Task: estimate the r2SCAN with HSE06's shift result for non-crystalline SiSrTiOx (Si:Sr:Ti = 50:30:20) (remark: a learned potential made the glass).
Answer: theoretical Tauc gap energy ET 4.702 eV and refractive index at 633 nm 1.700

Task: estimate the r2SCAN with HSE06's shift result for non-crystalline ScAlHfOx (Sc:Al:Hf = 37:36:27) (remark: a learned potential made the glass).
Answer: theoretical Tauc gap energy ET 5.789 eV and refractive index at 633 nm 1.950

Task: estimate the r2SCAN with HSE06's shift result for non-crystalline Hf-Y-Al-O-N (cation ratio Hf:Y:Al = 51:28:21, N/(N+O) = 0.47) (remark: a learned potential made the glass).
Answer: theoretical Tauc gap energy ET 3.466 eV and refractive index at 633 nm 2.300

Task: estimate the r2SCAN with HSE06's shift result for non-crystalline As–Sb–Se (19 at.% As, 23 at.% Sb and 58 at.% Se) (remark: a learned potential made the glass; this method failed a lab check: Tauc gap, between like materials).
Answer: theoretical Tauc gap energy ET 1.435 eV

Task: estimate the r2SCAN with HSE06's shift result for amorphous Ge11In11Te78 (remark: a learned potential made the glass; this method failed a lab check: Tauc gap, between like materials).
Answer: theoretical Tauc gap energy ET 0.679 eV

Q: What does r2SCAN with HSE06's shift give for non-crystalline GeBiAlOx (Ge:Bi:Al = 74:20:6) (remark: a learned potential made the glass)?
A: The theoretical Tauc gap energy ET is 4.605 eV and the refractive index at 633 nm is 1.842.

Task: estimate the r2SCAN with HSE06's shift result for amorphous Al39Sr26Hf23Sc12 oxide (remark: a learned potential made the glass).
Answer: theoretical Tauc gap energy ET 5.576 eV and refractive index at 633 nm 1.831

Q: What does r2SCAN with HSE06's shift give for amorphous Al45B25Ba21Si9 oxide (remark: a learned potential made the glass)?
A: The theoretical Tauc gap energy ET is 6.151 eV and the refractive index at 633 nm is 1.622.

Task: estimate the r2SCAN with HSE06's shift result for non-crystalline TiSiTaOx (Ti:Si:Ta = 44:29:27) (remark: a learned potential made the glass).
Answer: theoretical Tauc gap energy ET 4.399 eV and refractive index at 633 nm 2.021

Task: estimate the r2SCAN with HSE06's shift result for amorphous La52Nb48 oxide (remark: a learned potential made the glass).
Answer: theoretical Tauc gap energy ET 4.628 eV and refractive index at 633 nm 2.088

Task: estimate the r2SCAN with HSE06's shift result for non-crystalline AlSiMgOx (Al:Si:Mg = 57:23:20) (remark: a learned potential made the glass).
Answer: theoretical Tauc gap energy ET 5.653 eV and refractive index at 633 nm 1.610

Task: estimate the r2SCAN with HSE06's shift result for non-crystalline Ge–Si–Te–Se (31 at.% Ge, 26 at.% Si, 21 at.% Te and 22 at.% Se) (remark: a learned potential made the glass; this method failed a lab check: Tauc gap, between like materials).
Answer: theoretical Tauc gap energy ET 0.934 eV

Q: What does r2SCAN with HSE06's shift give for non-crystalline Ge–Sb–Te–Se (11 at.% Ge, 43 at.% Sb, 21 at.% Te and 25 at.% Se) (remark: a learned potential made the glass; this method failed a lab check: Tauc gap, between like materials)?
A: The theoretical Tauc gap energy ET is 0.715 eV.

Q: What does r2SCAN with HSE06's shift give for amorphous Y72Al15Hf13 oxide (remark: a learned potential made the glass)?
A: The theoretical Tauc gap energy ET is 5.447 eV and the refractive index at 633 nm is 1.969.

Task: estimate the r2SCAN with HSE06's shift result for non-crystalline SiPOx (Si:P = 86:14) (remark: a learned potential made the glass).
Answer: theoretical Tauc gap energy ET 7.846 eV and refractive index at 633 nm 1.473

Task: estimate the r2SCAN with HSE06's shift result for amorphous Si53B23Ge15Zr9 oxide (remark: a learned potential made the glass).
Answer: theoretical Tauc gap energy ET 6.116 eV and refractive index at 633 nm 1.551